{"formula": "In3Bi3Te2Se4", "sg": "P1", "xc": "MACE-MPA-0 (machine-learned potential)", "transverse wave speed cT in a polycrystalline solid [km s⁻¹]": 1.270, "Debye temperature ΘD from the average sound velocity [K]": 132.8}
{"formula": "BaSr2Ag3O6", "sg": "C2/m", "xc": "MACE-MPA-0 (machine-learned potential)", "transverse wave speed cT in a polycrystalline solid [km s⁻¹]": 2.530, "Debye temperature ΘD from the average sound velocity [K]": 332.4}
{"formula": "Sr2Pd3AuSnGe3", "sg": "Cm", "xc": "PET-OMAD-S (machine-learned potential)", "transverse wave speed cT in a polycrystalline solid [km s⁻¹]": 1.753, "Debye temperature ΘD from the average sound velocity [K]": 214.7}
{"formula": "Ir4Al2InSn3", "sg": "Pm", "xc": "PET-OMat-S (machine-learned potential)", "transverse wave speed cT in a polycrystalline solid [km s⁻¹]": 2.096, "Debye temperature ΘD from the average sound velocity [K]": 263.9}